Simulation summary

HSE06 hybrid DFT predicts that FrNaCuPo2 [I-4m2] (remark: without LO-TO splitting) has a maximum zone-center phonon frequency (no LO-TO splitting) of 206 cm-1.

DFT (PBEsol) predicts that monoclinic Hf2Ti2CN [Pm] (remark: without LO-TO splitting) has a maximum zone-center phonon frequency (no LO-TO splitting) of 653 cm-1.